Calculated properties

According to rev-vdW-DF2, tetragonal BaClK<sub>3</sub>Se<sub>2</sub> (P4/mmm, No. 123) (remark: doubtful) has an orientationally averaged effective hole mass (harmonic average) of 0.479 m_e.
According to GGA-PBE, trigonal Ge<sub>2</sub>HfO<sub>8</sub>Si (P3, No. 143) (remark: doubtful) has an orientationally averaged effective hole mass (harmonic average) of 2.734 m_e.
At the revPBE level, monoclinic Mn<sub>2</sub>O<sub>4</sub>S (P2/c, No. 13) shows an orientationally averaged effective hole mass (harmonic average) of 0.561 m_e and a maximum local spin moment of 4.351 μ_B.
At the GGA-PBE level, Mg4Ga2O7 (P63/mmc) shows an orientationally averaged effective hole mass (harmonic average) of 2.578 m_e.
At the GGA-PBE level, monoclinic NbO<sub>5</sub>Ta (P2/m, No. 10) (+2.25% biaxial strain in the (001) plane) (remark: doubtful) shows an orientationally averaged effective hole mass (harmonic average) of 6.155 m_e.
According to GGA-PBE, monoclinic Bi<sub>3</sub>N<sub>8</sub>V<sub>3</sub> (Pm, No. 6) has an orientationally averaged effective hole mass (harmonic average) of 0.761 m_e.
According to GGA-PBE, tetragonal Ba<sub>2</sub>Hf<sub>3</sub>O<sub>9</sub>Sr (P4/mmm, No. 123) (remark: doubtful) has an orientationally averaged effective hole mass (harmonic average) of 1.194 m_e.
When unstrained O2Ti (anatase, I41/amd) is measured, the hole mass is 0.8 m_e (298 K). At the GGA-PBE level, bronze-phase O<sub>2</sub>Ti (+1.2% uniaxial strain along [001]) (remark: doubtful) shows an orientationally averaged effective hole mass (harmonic average) of 3.548 m_e.
According to LDA (VWN), rhombohedral Al<sub>2</sub>InN<sub>4</sub>Sc (R3m, No. 160) has an orientationally averaged effective hole mass (harmonic average) of 0.700 m_e.
At the GGA-PBEsol level, Sc2InAlN4 (R-3m) (+2.4% biaxial strain in the (0001) plane) shows an orientationally averaged effective hole mass (harmonic average) of 0.652 m_e, an energy difference ΔE with respect to the unstrained lattice of 17.76 meV/atom and an average in-plane stress (σ<sub>xx</sub> + σ<sub>yy</sub>)/2 (tensile > 0) of 10.73 GPa.
As measured, unstrained SZn (wurtzite, P63mc) has a hole mass of 0.6 m_e. According to GGA-PBEsol, 10H-SZn (-3% uniaxial strain along [1-100]) has an orientationally averaged effective hole mass (harmonic average) of 0.398 m_e, an energy difference ΔE with respect to the unstrained lattice of 5.443 meV/atom and a stress along the uniaxial loading direction (positive for tension) of -2.770 GPa.
At the GGA-PBE level, HfZrSi2O8 (I-4m2) shows an orientationally averaged effective hole mass (harmonic average) of 2.485 m_e.
According to GGA-PBE, InGaAlP3 (Imm2) has an orientationally averaged effective hole mass (harmonic average) of 0.224 m_e.
At the GGA-PBE level, tetragonal Ce<sub>3</sub>HfO<sub>8</sub> (P4/mmm, No. 123) (at 4.5 GPa) (remark: doubtful) shows an orientationally averaged effective hole mass (harmonic average) of 1.472 m_e.
According to WC, orthorhombic Ba<sub>3</sub>O<sub>9</sub>Ti<sub>2</sub>Zr (Amm2, No. 38) (+3% biaxial strain in the (100) plane, other dimensions held) has an orientationally averaged effective hole mass (harmonic average) of 1.473 m_e.
According to mBJ, tetragonal LaLiO<sub>6</sub>Ti<sub>2</sub> (I-42m, No. 121) has an orientationally averaged effective hole mass (harmonic average) of 2.650 m_e.
According to r²SCAN, rhombohedral BGaN<sub>2</sub> (R3m, No. 160) (at 5 GPa) has an orientationally averaged effective hole mass (harmonic average) of 0.576 m_e.
According to rVV10, trigonal Mo<sub>2</sub>S<sub>3</sub>Se (P3m1, No. 156) has an orientationally averaged effective hole mass (harmonic average) of 0.841 m_e.
At the GGA-PBEsol level, monoclinic GeSi (C2/c, No. 15) (at 0.5 GPa) shows an orientationally averaged effective hole mass (harmonic average) of 0.149 m_e.
According to r²SCAN, HfZrGe2O8 (P2) has an orientationally averaged effective hole mass (harmonic average) of 1.663 m_e.
At the GGA-PBEsol level, orthorhombic Ba<sub>2</sub>GeO<sub>6</sub>Zr (Amm2, No. 38) (on the lattice of Pb2ZrGeO6) shows an orientationally averaged effective hole mass (harmonic average) of 1.825 m_e, an isotropic shear modulus μ (Hill approximation) of 76.94 GPa, a VRH Young's modulus of 193.1 GPa, a Hill-averaged Poisson ratio of 0.255 and an aggregate compressional wave velocity V<sub>P</sub> of 5.961 km s⁻¹.
At the r²SCAN level, Ruddlesden-Popper O<sub>4</sub>SnSr<sub>2</sub> (I4/mmm, No. 139) (-2% biaxial strain in the (001) plane) shows an orientationally averaged effective hole mass (harmonic average) of 1.360 m_e, an energy difference ΔE with respect to the unstrained lattice of 9.959 meV/atom and an average in-plane stress (σ<sub>xx</sub> + σ<sub>yy</sub>)/2 (tensile > 0) of -5.320 GPa.
According to GGA-PBE, orthorhombic O<sub>6</sub>PbSrTi<sub>2</sub> (Pmm2, No. 25) (remark: doubtful) has an orientationally averaged effective hole mass (harmonic average) of 1.451 m_e.
According to GGA-PBE, MgO (Fm-3m) (at 4.5 GPa) has an orientationally averaged effective hole mass (harmonic average) of 0.862 m_e.
At the PW91 level, cubic AlO<sub>3</sub>Sc (Pm-3m, No. 221) shows an orientationally averaged effective hole mass (harmonic average) of 0.645 m_e and a relative total energy (R-3c phase taken as zero) of 318.8 meV/atom.
At the GGA-PBEsol level, K2TaNbO6 (P4/mmm) (remark: doubtful) shows an orientationally averaged effective hole mass (harmonic average) of 1.458 m_e.
According to GGA-PBE, Ba2BiSbO6 (Fm-3m) (+2% uniaxial strain along [111]) has an orientationally averaged effective hole mass (harmonic average) of 0.699 m_e, an energy difference ΔE with respect to the unstrained lattice of 2.181 meV/atom and a stress along the uniaxial loading direction (positive for tension) of 2.173 GPa.
At the GGA-PBEsol level, Al4PAs2Sb (Pm) (+0.8% uniaxial strain along [001]) (remark: doubtful) shows an orientationally averaged effective hole mass (harmonic average) of 0.366 m_e.
At the PBE+D3(BJ) level, hexagonal AlLuO<sub>3</sub> (P6<sub>3</sub>/mmc, No. 194) shows an orientationally averaged effective hole mass (harmonic average) of 1.187 m_e.
According to GLLB-SC, trigonal S<sub>4</sub>SnZr (P3m1, No. 156) has an orientationally averaged effective hole mass (harmonic average) of 1.009 m_e.
According to DFT-LDA, Li2TiWF12 (R-3m) (+1.5% biaxial strain in the (0001) plane) (remark: doubtful) has an orientationally averaged effective hole mass (harmonic average) of 5.958 m_e.
At the r²SCAN level, monoclinic As<sub>2</sub>O<sub>7</sub>Zn<sub>2</sub> (C2/m, No. 12) (-1% biaxial strain in the (010) plane) shows an orientationally averaged effective hole mass (harmonic average) of 1.615 m_e, an energy difference ΔE with respect to the unstrained lattice of 1.372 meV/atom and an average in-plane stress (σ<sub>xx</sub> + σ<sub>yy</sub>)/2 (tensile > 0) of -1.688 GPa.